| Formula | Symmetry | System | Method | Result |
|---|---|---|---|---|
| LiBH₃ | C2/m | window: 1500 3000 | r²SCAN | strongest infrared line between 1500 and 3000 cm⁻¹ 2318 cm⁻¹; strength of the strongest infrared line between 1500 and 3000 cm⁻¹ 410 km/mol per formula unit; strength per volume of all the infrared lines between 1500 and 3000 cm⁻¹ 29.33 km/mol per Å³; share of the strongest infrared line between 1500 and 3000 cm⁻¹ in the strength of all 20 %; highest vibration at Γ, without the longitudinal shift 2358 cm⁻¹ |
| LaCd₂SbO₆ | Pc | - | r²SCAN | electronic permittivity by r2SCAN 4.47 |